Computed values

Crystal & Space group & Case & Method & Remark & S at carrier concentration 1e+18 cm⁻³ and T = 300 K [uV/K] & S at carrier concentration 1e+19 cm⁻³ and T = 300 K [uV/K] & S at carrier concentration 1e+20 cm⁻³ and T = 300 K [uV/K] & S at carrier concentration 1e+21 cm⁻³ and T = 300 K [uV/K] \\
\hline
BaSn$_{2}$S$_{5}$ & Pccn & free carriers (electrons) & r²SCAN+SOC & - & -394 & -209 & -90 & -66 \\
Ca$_{3}$HfZr$_{2}$N$_{6}$ & C2/m & p-type transport & r²SCAN+SOC & The undoped crystal's own electrons and holes change the coefficient by 10 μV/K or more up to 10¹⁸ per cm³ at 900 K, and the second set's often at heavier doping and lower temperature too. Those values hang on the gap, and on giving electrons and holes the same relaxation time. r2SCAN usually makes a gap too narrow. HSE06 gives these bands a gap of 1.38 eV & 450 & 262 & 112 & 38 \\